I4/mmm SrO2(001) on Pnma SrSnO3(010) by r2SCAN+rVV10 with HSE06 band edges => VBO (SrO2 − SrSnO3) 0.598 eV, CBO (SrO2 − SrSnO3) 1.73 eV
As2CaP [P-1, no. 2] by DFT (r2SCAN) => calculated density 4.09 g/cm^3, ΔE vs. competing phases 5 meV/atom, energy of cohesion 3.50 eV/atom
2D heterostructure PbO/TiNBr by r2SCAN+rVV10 with HSE06 band edges (remark: unreliable, as it has next to no gap) => CBO (PbO − TiNBr) 2.64 eV
P63/mmc Tb(0001) on Pm-3m RbCaF3(100) by r2SCAN+rVV10 with HSE06 band edges (remark: this method failed a lab check: a barrier's change between two metals on one substrate; 4f levels left out) => n-type SBH 0.766 eV, p-type SBH 7.95 eV
P63mc BeO(11-20) on top of R-3m Sb2Te2Se(0001) by r2SCAN+rVV10 with HSE06 band edges => VBO (BeO − Sb2Te2Se) -3.96 eV, CBO (BeO − Sb2Te2Se) 5.43 eV
Im-3m W(110) on Pnma BiF3(101) by r2SCAN+rVV10 with HSE06 band edges (remark: this method failed a lab check: a barrier's change between two metals on one substrate) => p-type SBH 4.09 eV
Ga(010)/YVO4(110) stack by r2SCAN+rVV10 (remark: this method failed a lab check: a work of adhesion's change between two substrates) => W_sep 0.640 J/m2, adhesion energy W_ad (capped at twice the metal's surface energy) 0.640 J/m2, θ_c 121 degrees
Pt on ZnTe(110) by DFT (r2SCAN) => interfacial energy 0.445 J/m2
Hf3S [Cmcm] by DFT (r2SCAN) => average volume per atom 19 Å³/atom
PtSTe on HfSSe by r2SCAN+rVV10 => interlayer binding energy per unit area 14.6 meV/Å², interlayer spacing 3.66 angstrom, potential step due to the interface dipole -0.180 eV
2D heterostructure CdBr2/BiBrTe by r2SCAN+rVV10 => interlayer binding energy per unit area 10.0 meV/Å², interlayer spacing 3.66 angstrom, potential step due to the interface dipole -0.0374 eV
2D heterostructure GaS/SnS by HSE06 with r2SCAN's spin-orbit shift => computed band gap E_g of SnS 2.13 eV, computed band gap E_g of GaS 3.30 eV
Pn-3m SiC2N4(100) on P42/mnm GeO2(110) by r2SCAN+rVV10 => W_sep 1.35 J/m2, minimum interfacial distance 1.67 angstrom, interface dipole potential step ΔV 0.574 eV
Fd-3m Si(100) on an I41/amd In2S3(001) substrate by r2SCAN+rVV10 => W_sep 1.29 J/m2, minimum interfacial distance 2.15 angstrom, interface dipole potential step ΔV 0.183 eV
C2/c GdNbO4(010) on top of R-3m Sb2Te3(0001) by r2SCAN+rVV10 with HSE06 band edges (remark: 4f levels left out) => VBO (GdNbO4 − Sb2Te3) -3.30 eV, CBO (GdNbO4 − Sb2Te3) 1.68 eV
2D heterostructure InSe/PbI2 by HSE06 with r2SCAN's spin-orbit shift => computed band gap E_g of PbI2 2.54 eV, computed band gap E_g of InSe 2.39 eV